When a Zn atom (bonded to 4 O at 1.90 to 2.09 Å) in non-crystalline Ga-Zn oxide of metal composition Ga:Zn = 2:1 (defect-free, melt-quenched sample 4) is calculated with r2SCAN meta-GGA (remark: such values missed their lab check; a learned potential made the glass), the zinc-67 quadrupolar coupling C_Q is -20.8 MHz and the EFG asymmetry parameter η is 0.82.

When a Zn atom (bonded to 4 O; 3.19 Å from the defect) at an O vacancy holding one H (charge -1; as H on metal; the missing O was bonded to 1 In and 3 Zn; nearest metals Zn at 1.9 Å, Zn at 2.1 Å, Zn at 2.1 Å, In at 2.2 Å and Zn at 3.1 Å) in non-crystalline In-Zn oxide of metal composition In:Zn = 1:3 is calculated with HSE06 on r2SCAN geometries (remark: such values missed their lab check; a learned potential made the glass; it may ionize in a larger cell; metals trap two of the electrons, and in HSE06 such forms are almost never as stable as charge +1), the zinc-67 quadrupolar coupling C_Q is -21.2 MHz.

When a Zn atom (bonded to 4 O; 3.61 Å from the defect) at interstitial H (charge -1; as H on metal; nearest metals Zn at 1.7 Å, Zn at 1.9 Å, Zn at 2.5 Å, Zn at 2.8 Å and Zn at 3.1 Å) in In-Ga-Zn oxide (amorphous, 2:1:3 metal atomic ratio) is calculated with r2SCAN meta-GGA (remark: such values missed their lab check; a learned potential made the glass; usually not the lowest form at this charge; includes a lasting rearrangement of the glass; the sign means little, as η is near 1), the zinc-67 quadrupolar coupling C_Q is 22.8 MHz and the EFG asymmetry parameter η is 0.91.

When a Zn atom (bonded to 4 O; 2.15 Å from the defect) at an O vacancy with one H 3.1 Å away (charge -1; as H on metal; the missing O was bonded to 1 Ga and 2 Zn; the metals nearest to the vacant site are Zn at 1.6 Å, Ga at 1.6 Å, Zn at 2.2 Å, Zn at 2.6 Å and In at 3.3 Å) in In-Ga-Zn oxide (amorphous, 2:1:1 metal atomic ratio) is calculated with HSE06 on r2SCAN geometries (remark: such values missed their lab check; a learned potential made the glass; the structure isn't a minimum in HSE06; it may ionize in a larger cell; metals trap two of the electrons, and in HSE06 such forms are almost never as stable as charge +1), the zinc-67 quadrupolar coupling C_Q is -29.0 MHz.

When a Zn atom (bonded to 4 O; 2.53 Å from the defect) at an O vacancy holding two H (charge +2; as one H on metal and a hydroxyl; the missing O was bonded to 2 In, 1 Ga and 1 Zn; nearest metals In at 2.2 Å, Zn at 2.2 Å, In at 2.3 Å, Ga at 2.3 Å and In at 3.4 Å) in In-Ga-Zn oxide (amorphous, 5:1:3 metal atomic ratio) is calculated with LAK on r2SCAN geometries (remark: such values missed their lab check; a learned potential made the glass), the zinc-67 quadrupolar coupling C_Q is 25.4 MHz.

When a Zn atom (bonded to 4 O; 3.93 Å from the defect) at an O vacancy (charge 0; the missing O was bonded to 1 In and 3 Zn; nearest metals Zn at 1.3 Å, Zn at 1.5 Å, Zn at 2.1 Å, In at 2.6 Å and In at 3.4 Å) in amorphous In-Zn oxide (In:Zn = 1:5) is calculated with r2SCAN meta-GGA (remark: such values missed their lab check; a learned potential made the glass; includes a lasting rearrangement of the glass), the zinc-67 quadrupolar coupling C_Q is -12.4 MHz and the EFG asymmetry parameter η is 0.24.

When a Zn atom (bonded to 4 O; 2.76 Å from the defect) at an O vacancy holding two H (charge +2; as one H on metal and a hydroxyl; the missing O was bonded to 1 In, 1 Ga and 1 Zn; nearest metals Ga at 2.1 Å, Zn at 2.2 Å, In at 2.7 Å, Ga at 2.8 Å and Zn at 3.1 Å) in In-Ga-Zn oxide (amorphous, 1:4:1 metal atomic ratio) is calculated with LAK on r2SCAN geometries (remark: such values missed their lab check; a learned potential made the glass), the zinc-67 quadrupolar coupling C_Q is 31.0 MHz.

When a Zn atom (bonded to 4 O; 3.40 Å from the defect) at interstitial H (charge +1; as a hydroxyl; nearest metals Ga at 2.4 Å, In at 2.6 Å, Zn at 2.7 Å, Ga at 2.9 Å and Zn at 3.4 Å) in low-density a-InGaZnO4 (ρ = 5.24 g/cm³) is calculated with HSE06 on r2SCAN geometries (remark: such values missed their lab check; a learned potential made the glass), the zinc-67 quadrupolar coupling C_Q is 19.9 MHz.

We ran r2SCAN meta-GGA on a Zn atom (bonded to 6 O; to 5 O without the defect; 2.46 Å from the defect) at interstitial H (charge -1; as a hydroxyl; nearest metals Zn at 2.2 Å, Zn at 2.5 Å, Ga at 2.7 Å, Ga at 2.8 Å and Ga at 3.0 Å) in non-crystalline Ga-Zn oxide of metal composition Ga:Zn = 1:1 (remark: such values missed their lab check; a learned potential made the glass; metals trap two of the electrons) and found that its zinc-67 quadrupolar coupling C_Q is 23.3 MHz and its EFG asymmetry parameter η is 0.19.

We ran HSE06 on r2SCAN geometries on a Zn atom (bonded to 5 O; 2.01 Å from the defect) at an O vacancy (charge +2; the missing O was bonded to 2 In, 1 Ga and 1 Zn; nearest metals In at 2.0 Å, Zn at 2.0 Å, In at 2.4 Å, Ga at 2.6 Å and Ga at 3.6 Å) in In-Ga-Zn oxide (amorphous, 2:3:1 metal atomic ratio) (remark: such values missed their lab check; a learned potential made the glass) and found that its zinc-67 quadrupolar coupling C_Q is -17.1 MHz.

When a Zn atom (with a share of the trapped electrons; neighbours O at 2.00, 2.06 and 2.12 Å; nearest metal Ga at 2.55 Å; 2.35 Å from the defect) at interstitial H (charge -1; as a hydroxyl; nearest metals Ga at 2.3 Å, Zn at 2.3 Å, Zn at 2.6 Å, Zn at 2.7 Å and Zn at 2.8 Å) in amorphous In-Ga-Zn oxide (In:Ga:Zn = 1:3:6) is calculated with LAK on r2SCAN geometries (remark: such values missed their lab check; a learned potential made the glass; metals trap two of the electrons, and in HSE06 such forms are almost never as stable as charge +1), the zinc-67 quadrupolar coupling C_Q is -21.9 MHz and the EFG asymmetry parameter η is 0.45.

We ran HSE06 on r2SCAN geometries on a Zn atom (bonded to 4 O; 3.27 Å from the defect) at an O vacancy holding two H (charge 0; as two H on metals; the missing O was bonded to 1 In, 1 Ga and 1 Zn; nearest metals Ga at 1.7 Å, Zn at 2.1 Å, In at 2.2 Å, Zn at 3.4 Å and Ga at 3.5 Å) in In-Ga-Zn oxide (amorphous, 2:1:2 metal atomic ratio) (remark: such values missed their lab check; a learned potential made the glass) and found that its zinc-67 quadrupolar coupling C_Q is -21.1 MHz.

We ran HSE06 on r2SCAN geometries on a Zn atom (bonded to 4 O at 1.96 to 2.05 Å) in non-crystalline In-Zn oxide of metal composition In:Zn = 1:2 (defect-free, melt-quenched sample 3) (remark: such values missed their lab check; a learned potential made the glass) and found that its zinc-67 quadrupolar coupling C_Q is 12.0 MHz.

When a Zn atom (bonded to 4 O; 3.72 Å from the defect) at interstitial H (charge -1; as H on metal; nearest metals In at 1.9 Å, In at 1.9 Å, In at 3.2 Å, In at 3.2 Å and In at 3.5 Å) in non-crystalline In-Zn oxide of metal composition In:Zn = 5:1 is calculated with HSE06 on r2SCAN geometries (remark: such values missed their lab check; a learned potential made the glass; usually not the lowest form at this charge; includes a lasting rearrangement of the glass; the sign means little, as η is near 1), the zinc-67 quadrupolar coupling C_Q is -22.4 MHz.

We ran LAK on r2SCAN geometries on a Zn atom (bonded to 4 O; 3.53 Å from the defect) at an O vacancy (charge 0; the missing O was bonded to 1 Ga and 2 Zn; nearest metals Zn at 1.3 Å, Ga at 1.6 Å, Zn at 1.7 Å, Zn at 3.4 Å and Ga at 3.5 Å) in amorphous Ga-Zn oxide (Ga:Zn = 1:2) (remark: such values missed their lab check; a learned potential made the glass) and found that its zinc-67 quadrupolar coupling C_Q is 17.4 MHz.

We ran HSE06 on r2SCAN geometries on a Zn atom (bonded to 4 O; 3.50 Å from the defect) at interstitial H (charge -1; as a hydroxyl; nearest metals Ga at 2.3 Å, Ga at 2.3 Å, Zn at 3.0 Å, Ga at 3.0 Å and Ga at 3.1 Å) in non-crystalline Ga-Zn oxide of metal composition Ga:Zn = 5:1 (remark: such values missed their lab check; a learned potential made the glass; the structure isn't a minimum in HSE06; metals trap two of the electrons) and found that its zinc-67 quadrupolar coupling C_Q is 39.8 MHz.

When a Zn atom (neighbours O at 1.92, 1.97 and 2.01 Å; H at 1.63 Å; nearest metal Zn at 2.93 Å; 1.63 Å from the defect) at an O vacancy holding one H (charge -1; as H on metal; the missing O was bonded to 4 Zn; nearest metals Zn at 1.9 Å, Zn at 2.0 Å, Zn at 2.1 Å, Zn at 2.2 Å and Zn at 3.4 Å) in non-crystalline Ga-Zn oxide of metal composition Ga:Zn = 1:5 is calculated with r2SCAN meta-GGA (remark: such values missed their lab check; a learned potential made the glass; it may ionize in a larger cell; metals trap two of the electrons, and in HSE06 such forms are almost never as stable as charge +1), the zinc-67 quadrupolar coupling C_Q is 13.4 MHz and the EFG asymmetry parameter η is 0.84.

When a Zn atom (bonded to 4 O; 3.37 Å from the defect) at an O vacancy holding one H (charge +1; as H on metal; the missing O was bonded to 1 In and 2 Zn; nearest metals Zn at 1.7 Å, Zn at 1.9 Å, In at 2.2 Å, Zn at 3.3 Å and Zn at 3.5 Å) in non-crystalline In-Zn oxide of metal composition In:Zn = 1:1 is calculated with HSE06 on r2SCAN geometries (remark: such values missed their lab check; a learned potential made the glass), the zinc-67 quadrupolar coupling C_Q is 25.6 MHz.

We ran r2SCAN meta-GGA on a Zn atom (bonded to 4 O; to 5 O without the defect; 3.32 Å from the defect) at an O vacancy holding one H (charge +1; as H on metal; the missing O was bonded to 3 In and 1 Zn; nearest metals In at 2.2 Å, In at 2.3 Å, Zn at 2.7 Å, In at 2.7 Å and Zn at 3.6 Å) in In-Ga-Zn oxide (amorphous, 10:1:1 metal atomic ratio) (remark: such values missed their lab check; a learned potential made the glass; the sign means little, as η is near 1) and found that its zinc-67 quadrupolar coupling C_Q is 20.6 MHz and its EFG asymmetry parameter η is 0.92.

We ran HSE06 on r2SCAN geometries on a Zn atom (bonded to 4 O; 3.60 Å from the defect) at an O vacancy (charge +2; the missing O was bonded to 1 In, 2 Ga and 1 Zn; nearest metals Zn at 2.2 Å, Ga at 2.3 Å, Ga at 2.4 Å, In at 2.5 Å and Zn at 3.4 Å) in In-Ga-Zn oxide (amorphous, 3:1:2 metal atomic ratio) (remark: such values missed their lab check; a learned potential made the glass) and found that its zinc-67 quadrupolar coupling C_Q is -21.0 MHz.

We ran LAK on r2SCAN geometries on a Zn atom (bonded to 4 O; 3.97 Å from the defect) at an O vacancy holding one H (charge +1; as H on metal; the missing O was bonded to 3 In; nearest metals In at 2.0 Å, In at 2.3 Å, In at 2.4 Å, In at 3.1 Å and In at 3.2 Å) in non-crystalline In-Zn oxide of metal composition In:Zn = 2:1 (remark: such values missed their lab check; a learned potential made the glass; the structure isn't a minimum in HSE06) and found that its zinc-67 quadrupolar coupling C_Q is -12.1 MHz.

We ran HSE06 on r2SCAN geometries on a Zn atom (neighbours O at 1.97, 2.03, 2.03, 2.12 and 2.31 Å; nearest metal Zn at 2.99 Å; 2.79 Å from the defect) at an O vacancy (charge +2; the missing O was bonded to 4 In; nearest metals In at 2.3 Å, In at 2.4 Å, In at 2.4 Å, Zn at 2.8 Å and In at 3.3 Å) in In-Ga-Zn oxide (amorphous, 1:1:2 metal atomic ratio) (remark: such values missed their lab check; a learned potential made the glass; includes a lasting rearrangement of the glass) and found that its zinc-67 quadrupolar coupling C_Q is -16.0 MHz and its EFG asymmetry parameter η is 0.69.

We ran r2SCAN meta-GGA on a Zn atom (with a share of the trapped electrons; neighbours O at 1.91, 2.01 and 2.17 Å; nearest metal Ga at 2.39 Å; 1.48 Å from the defect) at an O vacancy with one H 3.5 Å away (charge -1; as H on metal; the missing O was bonded to 1 Ga and 3 Zn; the metals nearest to the vacant site are Zn at 1.5 Å, Ga at 1.7 Å, Zn at 2.0 Å, In at 3.3 Å and Ga at 3.5 Å) in In-Ga-Zn oxide (amorphous, 3:2:1 metal atomic ratio) (remark: such values missed their lab check; a learned potential made the glass; metals trap two of the electrons, and in HSE06 such forms are almost never as stable as charge +1; the sign means little, as η is near 1) and found that its zinc-67 quadrupolar coupling C_Q is 27.4 MHz and its EFG asymmetry parameter η is 0.91.

When a Zn atom (bonded to 4 O; 3.59 Å from the defect) at an O vacancy with one H 3.7 Å away (charge -1; as H on metal; the missing O was bonded to 2 In and 2 Zn; the metals nearest to the vacant site are Zn at 1.8 Å, In at 2.0 Å, Zn at 2.3 Å, In at 2.7 Å and In at 3.4 Å) in In-Ga-Zn oxide (amorphous, 5:1:6 metal atomic ratio) is calculated with HSE06 on r2SCAN geometries (remark: such values missed their lab check; a learned potential made the glass; it may ionize in a larger cell; metals trap two of the electrons, and in HSE06 such forms are almost never as stable as charge +1), the zinc-67 quadrupolar coupling C_Q is -12.4 MHz.

When a Zn atom (with a share of the trapped electrons; neighbours O at 2.03, 2.10 and 2.16 Å; nearest metal Ga at 2.45 Å; 1.16 Å from the defect) at an O vacancy (charge 0; the missing O was bonded to 1 Ga and 3 Zn; nearest metals Zn at 1.2 Å, Ga at 1.4 Å, Zn at 3.0 Å, Zn at 3.2 Å and Ga at 3.2 Å) in In-Ga-Zn oxide (amorphous, 1:3:2 metal atomic ratio) is calculated with LAK on r2SCAN geometries (remark: such values missed their lab check; a learned potential made the glass; includes a lasting rearrangement of the glass), the zinc-67 quadrupolar coupling C_Q is -24.2 MHz and the EFG asymmetry parameter η is 0.65.

When a Zn atom (bonded to 5 O; 3.13 Å from the defect) at an O vacancy holding two H (charge +2; as one H on metal and a hydroxyl; the missing O was bonded to 4 In; nearest metals In at 2.1 Å, In at 2.3 Å, In at 2.5 Å, In at 2.6 Å and Ga at 3.3 Å) in In-Ga-Zn oxide (amorphous, 4:1:1 metal atomic ratio) is calculated with r2SCAN meta-GGA (remark: such values missed their lab check; a learned potential made the glass), the zinc-67 quadrupolar coupling C_Q is -17.5 MHz and the EFG asymmetry parameter η is 0.31.